formula & symmetry & system & theory & remark & result \\
\hline
wurtzite AlN & P6$_3$mc, No. 186 & As$_\text{N}$, spin state with total moment 2 μB for defect charge +2 and 1 μB for defect charge +1 & HSE06 + one-dimensional multiphonon theory & the spin is unsure; other routes probably dominate; such values missed their lab check badly, and real capture can be far faster & direct NMP hole capture cross section, 300 K, charge state +1 6.5e-21 cm²; direct NMP hole capture cross section, 150 K, charge state +1 8.9e-22 cm²; direct NMP hole capture cross section, 450 K, charge state +1 1.5e-20 cm²; hole trapping coefficient at 300 K via direct multiphonon emission, trap charge state +1 prior to capture 6e-14 cm³/s; E$_a$(σ$_p$) near 300 K, q = +1 before capture 0.06 eV \\
wurtzite ZnO & - & In$_\text{Zn}$-V$_\text{Zn}$ complex, spin state with total moment 2 μB for defect charge +1 and 1 μB for defect charge 0 & DD-r2SCAN + one-dimensional multiphonon theory with HSE06 coupling & from an extrapolated curve; such values missed their lab check badly, and real capture can be far faster & direct NMP hole capture cross section, 300 K, charge state 0 1.7e-14 cm² \\